| Formula | Symmetry | System | Method | Remark | Result |
|---|---|---|---|---|---|
| Ta4N5 | I4/m, #87 | copper substituting for nitrogen, most stable of the symmetry-inequivalent sites | PBEsol on r2SCAN geometries | not checked against measurements | solution energy of Cu relative to bulk Cu and N2 3.70 eV |
| Cu3Au-type ScIr3 | - | - | PBEsol | not checked against measurements | dimensionless electron–phonon coupling λel-ph 0.815; electron–phonon transport coupling parameter 0.809; ωln (log-averaged phonon frequency) 14.5 meV |
| monoclinic HfO2 | P21/c | F on O's site next to F on O's site, charge -1, spin 1/2, on the O site with 3 Hf at a mean 2.08 Å and the O site with 3 Hf at a mean 2.08 Å, about C1 symmetry, nucleus: O with 4 Hf at 2.13 to 2.19 Å, 2.18 Å from the atom with the most spin | r2SCAN on HSE06 geometries | the sign means little, as η is near 1 | ¹⁷O quadrupole coupling constant -1.10 MHz |
| cyclo-SiSiSi adsorption structure on Rh(111) | - | - | rev-vdW-DF2 | an adsorbate's atoms are at most weakly bonded to each other | net charge of the adsorbed species by Bader analysis 1.98 e; work function change upon adsorption at one adsorbate per 1.01 nm² -0.23 eV; wavenumber of the stiffest harmonic adsorbate mode 313 cm^-1 |
| TiSi2 | Fddd, #70 | Ni substituting for Ti at the (001) stacking fault, displacement vector 1/4[110], lattice parameters b < a < c | RPBE on r2SCAN geometries | not checked against measurements | ΔE_seg (site adjacent to the fault plane, nearest position, negative = segregation favored) -0.129 eV; segregation energy at the lowest-energy site near the fault (negative = bound) -0.155 eV |
| Rh3Ga5 | P-1 | r2SCAN structure, axes a < b < c | HSE06 + Boltzmann transport with a constant mean free path | the same calculation in r2SCAN missed its lab check; a component's sign depends on the scattering that is assumed | ordinary RH at 295 K (low-field limit, directional average, negative if electron-like) 3.05 ×10⁻¹⁰ m³/C |
| hydroxylated bixbyite In2O3(111) surface with 3.4 bridging OH/nm² | - | band of the symmetric Mo-O stretch of O bonded to In and Mo (mixed with the skeletal bend at In bonded to six O; one mode per cell) at the reacting site after the step O-H* + MoO2Cl2 → O-MoO2Cl* + HCl, cell area 1.8 nm² | PBEsol | such values missed their lab check in r2SCAN+rVV10; noisy force constants; the product may have lower forms | ν̃_harm 948 cm^-1 |
| hcp Co | P6_3/mmc, #194 | substitutional zirconium | PBEsol | the same calculation in RPBE missed its lab check | relaxation volume 8.7 Å^3; biaxial strain coefficient of the formation energy, (001) plane, tensile strain positive -176 meV/%; ∂E_form/∂ε for [100] uniaxial loading with free lateral relaxation, tensile strain positive -52 meV/% |
| diffusion of the Al self-interstitial along the Σ9 (221)[1-10] symmetric tilt grain boundary in CsCl-type RuAl | - | - | RPBE | not checked against measurements; a path might leave an antisite behind; may depend on the cell's width; the defect's lowest form includes an antisite, and might come apart | lowest-direction migration energy relative to bulk 2.06 eV; migration barrier in the easiest direction minus the bulk's, plus the segregation energy -2.72 eV |
| wurtzite GaN | P63mc | N on Ga's site, charge -1, spin 1/2, about Cs symmetry | r2SCAN on HSE06 geometries | - | total spin population on the Ga atoms 0.09 electrons; total spin population on the N atoms 0.91 electrons |
| the gas-phase dissociative electron attachment e⁻ + GeBr2I → GeBrI⁻ + Br | - | - | PBE0-D3(BJ)//ωB97X-D3(BJ) | not checked against measurements | thermodynamic threshold (T = 0 K) -0.08 eV |
| O–Ga pair (neutral atoms, isolated) | - | lowest electronic state found, positive when Ga carries the partial positive charge | scalar-relativistic r2SCAN | - | electric dipole moment at an internuclear distance of 0.125 Å 3.58 D; electric dipole moment at an internuclear distance of 0.15 Å 3.28 D; electric dipole moment at an internuclear distance of 0.2 Å -3.06 D; electric dipole moment at an internuclear distance of 0.25 Å -2.16 D; electric dipole moment at an internuclear distance of 0.3 Å 0.27 D; electric dipole moment at an internuclear distance of 0.35 Å 1.50 D |